Computed values

Calculations on an ordered monolayer of the amine C12H27N (R-NH2 → RNH2*, R = dodecyl) on bare (-111) surface of the monoclinic polymorph of HfO2 (4.58 molecules per square nanometre, with 2 in the computational cell) with rev-vdW-DF2 (remark: this kind of calculation missed its lab check; such changes were mostly too negative) yield a WF shift vs. uncoated substrate (flat-band vacuum-level step) of -2.72 eV.